Formula  Symmetry  Case  Method  Remark  Result
molybdenum disilicide  I4/mmm, No. 139  C11b structure, under a constant hydrostatic tension of 2 GPa, in tension along [100], other stresses relaxed, stress and strain counted from the hydrostatic state  r²SCAN  -  stiffness of the softest long-wavelength acoustic mode at a tensile strain of 10% 112.3 GPa; stiffness of the softest long-wavelength acoustic mode at a tensile strain of 12.5% 93.3 GPa
Cl adsorbed on clean Ir(111), coverage 3.9 nm⁻²  -  0.76 nm² cell  r²SCAN+rVV10  from a provisional projection  ⟨ICOHP⟩ of the Cl–Ir bonds of an fcc-site Cl adatom bonded to 3 Ir -1.68 eV; average Cl-Ir bond order (ICOBI) for added Cl at an fcc hollow site bonded to 3 Ir 0.24
a-InGaZnO₄ (low density, 5.53 g/cc)  -  O atom (neighbours In at 2.13 Å (which has 4 O), In at 2.21 Å (4 O), In at 2.28 Å (5 O), In at 2.29 Å (6 O); 3.08 Å from the defect) at an O vacancy (charge +1; the missing O was bonded to 4 In; nearest metals In at 2.2 Å, In at 2.3 Å, In at 2.5 Å, In at 2.5 Å and Ga at 3.5 Å)  r²SCAN  a learned potential made the glass; this form is never the stable one in HSE06  spin-up minus spin-down s-electron count in the atomic PAW sphere 0.011 electrons; p spin population ρp inside the atom's PAW sphere 0.088 electrons
amorphous SiO₂ with 4.1 OH/nm²  -  reaction O-[C2H6ClSi]* + Hf(NMe2)4 → O-Hf(NMe2)3* + [C2H6ClSi]NMe2 (Hf(NMe2)4 = tetrakis(dimethylamido)hafnium) at a full inhibitor layer of dichlorodimethylsilane (bound by SiMe2Cl2 + H* → SiC2H6Cl* + HCl; 2.8 per nm²), less one molecule per cell,, 1.45 nm² cell  ωB97M-V//r²SCAN+rVV10  not checked against measurements; one patch of a glass that a learned potential made; the slab has a lower form  reaction energy to the adsorbed products, relative to the separated reactants -0.91 eV; reaction energy between isolated reactants and isolated products -0.80 eV
Ge–H bond oxidation in GeH(GeH₃)F-H (germanium cluster model) by aqueous H₂O₂  -  3 further explicit waters, etchant at 1 mol/L, multistep oxidation  ωB97M-V/C-PCM//B3LYP-D4  this method missed its lab check; probably too high, as this functional overestimates saddles with a long O-O bond; ωB97M-V's barriers for Ge and SiGe are far above those from measured etch rates  ΔG‡(25 °C, largest rise from reactants or any earlier minimum) 153.7 kJ/mol; base-10 logarithm of the per-bond Eyring rate in s⁻¹ at 25 °C and an etchant concentration of 1 mol L⁻¹ -14.1
uncovered (0001) face of ruthenium  -  Cl atom (bonded to Si) of intact adsorbed SiCl4, coverage 0.99 per nm²  r²SCAN ΔSCF on r²SCAN+rVV10 geometries  not checked against measurements; at best metastable, as a reacted form is lower  Cl 2p3/2 initial-state shift vs. Si-bound Cl in SiCl₄(g), adsorbate-free surface work function added 1.41 eV
WC  P-6m2  interstitial H, under 1 bar of H2, if no compound forms  RPBE on rescaled r²SCAN geometries  not checked against measurements  log10 of the equilibrium concentration of dissolved H in atoms per host atom at 100 °C -16.1; log10 of the equilibrium concentration of dissolved H in atoms per host atom at 400 °C -10.6; log10 of the equilibrium concentration of dissolved H in atoms per host atom at 800 °C -8.1
IrH(PF₃)(ads) → Ir(PF₃)(ads) + H(ads) on IrAl(110) with mixed Al/Ir termination  -  -  optB88-vdW//rev-vdW-DF2  this method puts whole depositions too far uphill  energy change of the surface reaction, each species adsorbed on its own 0.19 eV
m-hafnia  -  Al atom occupying a Hf lattice site, charge +1, spin 1, about C1 symmetry, nucleus: Hf with 7 O at 2.01 to 2.29 Å, 4.08 Å from the atom with the most spin  HSE06  a lower, rearranged state exists  Voronoi atomic spin population ρ -0.013 electrons; site-projected net spin of s character (PAW sphere) -0.001 electrons; p contribution to the site's PAW-sphere spin magnetisation -0.001 electrons; atomic d spin population ρd (PAW sphere) -0.012 electrons
TiI → Ti + I (gas phase)  -  -  B2GP-PLYP-D3(BJ)//ωB97X-D3(BJ)  not checked against measurements; includes a large, rough spin-orbit shift; a ground state's spin is unsure  D_0 2.92 eV
gaseous AlMe2(OPh)  -  -  PBE0-D3(BJ)  -  total dipole moment 1.51 D; HOMO energy level -6.39 eV; computed frontier orbital energy gap 5.87 eV; vibrational zero-point energy 436.4 kJ/mol; S°_298 454 J/(mol K); harmonic vibrational frequency of the most intense IR band 1331 cm^-1
amorphous In-Ga oxide (In:Ga = 3:1)  -  O atom (bonded to 3 In and 1 Ga; 2.77 Å from the defect) at interstitial H (charge -1; as H on metal; nearest metals Ga at 1.5 Å, Ga at 3.0 Å, In at 3.0 Å, Ga at 3.1 Å and Ga at 3.2 Å)  r²SCAN  not checked against measurements; a learned potential made the glass; usually not the lowest form at this charge; without the cell's charged background, about 0.2 eV higher per unit of positive charge; with the core hole its sign may differ  initial-state O 1s core-level shift (CLS) from the mean O binding energy in the defect-free film 0.16 eV; initial-state oxygen 1s core-electron binding energy minus that of the same atom without the defect -0.24 eV
amorphous In-Ga-Zn oxide (In:Ga:Zn = 4:2:3)  -  O atom (bonded to 1 In, 1 Ga and 1 Zn; 3.68 Å from the defect) at an O vacancy holding one H (charge +1; as H on metal; the missing O was bonded to 2 In and 1 Ga; nearest metals Ga at 1.6 Å, In at 2.1 Å, In at 2.9 Å, In at 3.1 Å and Ga at 3.2 Å)  r²SCAN  such values missed their lab check; a learned potential made the glass  C_Q(¹⁷O) 4.74 MHz; asymmetry parameter η of the electric field gradient tensor 0.40
aluminum and gallium co-doped monoclinic ZrO₂ (P21/c) on 6.25% and 6.25% of cation sites respectively, with 3.12% of O sites vacant for charge compensation  -  stress-free, one quasi-random Zr28Al2Ga2O62 cell  r²SCAN  not checked against measurements  orientationally averaged ε∞ 4.66
gas-phase reaction MoOCl4 + Si(OH)2(OSiH3)2 → MoO(OSi(OH)(OSiH3)2)Cl3 + HCl  -  second reactant: a molecular model of a geminal silanol; surface modeled: silica  transition-state theory with Eckart tunneling on r²SCAN-D4//ωB97X-D3(BJ)  not checked against measurements  common logarithm of the high-pressure limiting rate coefficient in cm³ molecule⁻¹ s⁻¹ at 100 °C -17.3; common logarithm of the high-pressure limiting rate coefficient in cm³ molecule⁻¹ s⁻¹ at 200 °C -17.2; common logarithm of the high-pressure limiting rate coefficient in cm³ molecule⁻¹ s⁻¹ at 300 °C -17.1; common logarithm of the high-pressure limiting rate coefficient in cm³ molecule⁻¹ s⁻¹ at 400 °C -17.0
In-Ga-O in the amorphous phase (In:Ga at. ratio 1:1)  -  O atom (neighbours Ga at 1.81 Å (which has 4 O), Ga at 1.83 Å (4 O), In at 2.19 Å (6 O); 1.63 Å from the defect) at an O vacancy (charge +2; the missing O was bonded to 1 In and 3 Ga; nearest metals In at 2.0 Å, Ga at 2.3 Å, Ga at 2.5 Å, Ga at 2.6 Å and Ga at 2.9 Å), 1 eV broadening, energy scale calibrated to ZnO's measured peak  r²SCAN with half a core hole  such values missed their lab check; a learned potential made the glass  photon energy at which the O K-edge absorption cross section first reaches 0.25 Mb 532.18 eV; O K-edge XAS intensity-weighted average energy (IWAE, 528–548 eV) 539.51 eV; location of the 1st of 6 maxima in the O K-edge absorption cross-section 534.1 eV; O K-edge absorption peak energy (2nd of 6 peaks) 536.9 eV; O K-edge photoabsorption peak location (no. 3 of 6) 541.2 eV; position of the 4th of 6 absorption peaks at the O K edge 543.7 eV
otherwise H-covered Si(001)-2×1, with one Ge atom just under the site  -  reaction SiH2Cl2(g) → SiH2Cl* + Cl* (dissociative adsorption) at the two atoms of one dimer (bare Si and bare Si), 2.36 nm² cell  RPBE//r²SCAN+rVV10  not checked against measurements  E_ads before reaction (negative = bound) 0.13 eV; overall reaction energy, from the separated reactants to the product -1.65 eV
reaction Rh(acac)3* → Rh(acac)2* + acac* on Al/Rh-terminated RhAl(110)  -  acac: acetylacetonate  RPBE//rev-vdW-DF2  DFT didn't follow the whole path  apparent activation energy relative to the gas-phase reactant 2.53 eV
clean (100) surface of TiN  -  reaction Ru(chd)(CO)3 → C9H7O3Ru* + H* (by C-H scission, on the surface's metal atoms; Ru(chd)(CO)3 = tricarbonyl(1,3-cyclohexadiene)ruthenium), 1.16 nm² cell  RPBE//r²SCAN+rVV10  not checked against measurements  adsorbed-product state energy with respect to the isolated reactants (with annealing of the surface) 1.05 eV
gaseous AlH2(acac)  -  10 Pa in 100 Pa of N2, acac: acetylacetonate  unimolecular rate theory on ωB97M(2)//PBE0-D3(BJ)  the same calculation in ωB97M-V missed its lab check on main-group rates  base-10 logarithm of the total one-step unimolecular dissociation rate in s⁻¹ at 100 °C -15.9; base-10 logarithm of the total one-step unimolecular dissociation rate in s⁻¹ at 200 °C -9.8; base-10 logarithm of the total one-step unimolecular dissociation rate in s⁻¹ at 300 °C -5.8; base-10 logarithm of the total one-step unimolecular dissociation rate in s⁻¹ at 400 °C -3.0; T(k_tot = 0.01 s⁻¹) for one-step unimolecular decomposition 445 °C
SiHCl₃ on the Si-terminated (101̄2) surface of TaSi₂  -  -  rev-vdW-DF2  some starts fell apart, so it may be short-lived  r_max(Cl–Si), adsorbate-internal bonds 2.05 Å; Si-H bond length of the adsorbed species 1.48 Å
gaseous Mo(NH3)⁻  -  sextet, anion of: amminemolybdenum  r²SCAN-D4//ωB97X-D3(BJ)  the ion is at best metastable  electronic energy of the octet relative to the sextet 0.21 eV
hexagonal boron nitride  -  B vacancy next to a H interstitial defect, at the measured lattice, charge 0, spin 1, about C2v symmetry, nucleus: N with 2 B at 1.40 Å, with the most spin, mean of 2 alike  r²SCAN on HSE06 geometries  -  CQ(¹⁴N) 4.51 MHz; Voronoi atomic spin population ρ 0.772 electrons
an O vacancy near the interface of amorphous Al2O3 on amorphous In3GaZn2O8  -  1.4 Å into the amorphous Al2O3 from interface 2, total charge +2, reaction: H in the O vacancy + H on a nearby anion → the vacancy + H2  HSE06 + transition-state theory with a kT/h prefactor  one path at one site in one model; the reactants have a lower arrangement; not checked against measurements  base-10 logarithm of the zero-point-corrected forward rate in s⁻¹ at 125 °C -1.9; base-10 logarithm of the zero-point-corrected forward rate in s⁻¹ at 400 °C 4.4